First-principles data

AlB2-type BaGa2 in P6/mmm by rev-vdW-DF2 -> frequency of the lowest Γ-point optical mode (negative values denote imaginary frequencies) 74.01 cm-1